Computed values

| compound | symmetry | functional | net spin moment [μ_B/atom] |
|---|---|---|---|
| trigonal CsGa3Th3Te3 | P-31m, #162 | r2SCAN+rVV10 | 0.00 |
| MnSiO3 | C2/c | HSE | 0.00 |